compound & symmetry & system & method & result \\
\hline
FeB-type HfSi(100) slab & - & 13.8 Å thick film & optB88-vdW & density of states within about 0.2 eV of the Fermi level 0.471 states/eV per atom \\
hexagonal CoFe intermetallic & P-6m2, #187 & (11-20) surface, 4.8 Å thick film & DFT-PBEsol & density of states within about 0.2 eV of the Fermi level 1.092 states/eV per atom; spin polarisation near the Fermi level -60.79 % \\